crystal	symmetry	system	theory	remark	result
normal spinel MgAl2O4	-	Pt on the Mg site	HSE	-	nearest-neighbor Pt-O distance (charge state 0) 2.03 angstrom; Pt dopant offset from the lattice site at q = 0 0.18 angstrom; nearest-neighbor Pt-O distance (charge state -1) 1.97 angstrom; Pt dopant offset from the lattice site at q = -1 0.53 angstrom; nearest-neighbor Pt-O distance (charge state -2) 1.92 angstrom; Pt dopant offset from the lattice site at q = -2 0.81 angstrom
amorphous Ga2O3	-	Ga atom (bonded to 4 O at 1.81 to 1.90 Å), defect-free, quenched sample 7	LAK on r2SCAN geometries	such values missed their lab check; a learned potential made the glass	NQCC C_Q for Ga-71 15.4 MHz
BAs (F-43m) with Ge on 3.12% of the B sites (1.1×10²¹ cm⁻³)	-	periodic array of neutral dopants, at the undoped r2SCAN lattice, no spin-orbit coupling	LAK on r2SCAN geometries	not checked against measurements	Fermi energy measured from the bottom of the conduction band in the dopant-free host with as many added electrons and a uniform neutralizing background 0.292 eV
fluorinated α-Al2O3(0001), θ(F) = 10.2 nm⁻²	-	ligand transfer F* + TiCl4 → Cl* + TiFCl3, which hands Cl to a top Al atom (originally bonded to 2 O and 2 F; already with 2 Cl in place of as many F), 1.37 nm² cell	RPBE//r2SCAN+rVV10	not checked against measurements; the ligand ends on another atom; the starting surface has a lower form	energy of reaction between the separated reactants and the separated products 0.01 eV
gaseous SiClBr3	-	name: tribromochlorosilane	binary-encounter-Bethe (BEB) theory on Hartree-Fock orbitals with an ωB97M-V threshold	this method missed its lab check	maximum total electron-impact ionization cross section 16.5 Å²
(110) surface of ZnF2	-	ligand transfer F* + AlCl2(CH3) → Cl* + AlFCl(CH3), which hands Cl to a top Zn atom (originally bonded to 5 F), 1.65 nm² cell	r2SCAN+rVV10	-	equilibrium length of the newly formed Cl-Zn bond in the optimized product structure 2.53 angstrom
(001) surface of monoclinic HfO2, hydroxylated with 7.6 bridging OH per nm²	-	reaction O-TaCl4* + H2O → O-TaCl3(OH)* + HCl (co-reactant's ligand exchange; following O-H* + TaCl5 → O-TaCl4* + HCl; the grafted Ta is bonded to two O of the surface), 1.06 nm² cell	HSE06-D3(BJ)//r2SCAN+rVV10	not checked against measurements	ΔE_ads of the pre-reaction complex (negative when bound) -1.14 eV; ΔE from infinitely separated reactants to infinitely separated products for the best of the sites tested -0.16 eV
TiN	Fm-3m	Cd migration by the interstitial mechanism	optB86b-vdW on r2SCAN geometries	not checked against measurements	migration barrier in all three dimensions 0.50 eV; solution energy at the highest saddle point, relative to bulk Cd 14.56 eV